Simulation summary

Crystal & Symmetry & System & Theory & Remark & Result \\
\hline
AlAsGeSe & P3m1 & - & HSE06+D3 & - & cell volume per atom 25.0 A^3/atom \\
AlInGaBSb3As & Pm & - & LAK & - & theoretical E$_{gap}$ 0.00 eV \\
Ag$_2$LiInBr$_2$Cl$_4$ & P1, no. 1 & lattice parameters set to Na$_2$LiInBr$_2$Cl$_4$ values & GGA-PBEsol & without LO-TO splitting & ω$_{max}$(Γ) 252 1/cm \\
LaBiO$_4$ & C2/c, no. 15 & - & GGA-PBEsol & without LO-TO splitting & ω$_{max}$(Γ) 605 1/cm \\
Y$_2$Se$_3$ & R$\bar{3}$c, no. 167 & lattice parameters set to Sc$_2$Se$_3$ values & HSE & - & theoretical direct gap E$_g$,dir 2.842 eV \\
GaAl4P5 & I-4m2 & - & GGA-PBEsol & - & lowest optical phonon frequency at Γ (imaginary shown as negative) 86.38 1/cm; orientationally averaged electronic relative permittivity ε$_r$,∞ 8.735; orientation-averaged phonon thermal conductivity at 300 K 39.31 W/m·K; lattice thermal conductivity perpendicular to the c axis at 300 K 46.46 W/m·K; average κ$_L$ at 300 K (isotopically pure) 39.82 W/m·K; orientationally averaged refractive index in the long-wavelength limit 2.955 \\
CaZnP & C2/m, no. 12 & - & HSE12s & - & theoretical direct gap E$_g$,dir 1.294 eV; reciprocal of the direction-averaged inverse hole effective mass 0.725 m₀; G$_H$ 33.87 GPa; VRH Young's modulus 85.43 GPa; Poisson's ratio from the Hill-averaged bulk and shear moduli 0.261; polycrystalline longitudinal sound velocity 5.467 km s⁻¹ \\
Ra$_2$YPO$_6$ & Fm$\bar{3}$m, no. 225 & - & HSE06+BSE & - & binding energy E$_{bind}$ of the lowest momentum-direct exciton 0.820 eV; RI at 589 nm (incl. excitons) 2.069 \\
In2AlP2Sb & P-3m1 & - & PET-MAD-S 1.6 (machine-learned potential) & - & G$_H$ 25.01 GPa; VRH Young's modulus 67.10 GPa; elastic stiffness coefficient c$_{11}$ 117.2 GPa; elastic stiffness coefficient c$_{12}$ 56.70 GPa; elastic stiffness coefficient c$_{13}$ 51.05 GPa; elastic stiffness coefficient c$_{33}$ 90.53 GPa \\
Sn$_2$AsTe & R$\bar{3}$m, no. 166 & - & HISS & doubtful & Fermi velocity averaged over the Fermi surface 8.221 10⁵ m/s \\
AgCu$_2$Al$_2$ & P3m1, no. 156 & - & DFT-LDA & - & E$_{form}$ -0.14 eV atom⁻¹ \\
TaRu$_4$CN$_4$ & P3m1, no. 156 & lattice parameters set to TaMo$_4$CN$_4$ values & r²SCAN & - & density of electronic states g(E) within roughly 0.2 eV on either side of the Fermi level 0.770 states/eV per atom \\
SrRuZnH$_6$ & R3m, no. 160 & lattice parameters set to SrRuCdH$_6$ values & r²SCAN & - & theoretical direct gap E$_g$,dir 2.595 eV \\
RbIn$_2$BiI$_6$ & R3, no. 146 & - & GGA-PBEsol & - & CBM effective mass 0.99 m₀ \\
CrCu3 & Pm-3m & - & GGA-PBEsol & - & E$_{form}$ 0.26 eV atom⁻¹ \\
AuAsTe4 & C2/m & at 6 GPa & HSE & - & theoretical E$_{gap}$ 0.00 eV \\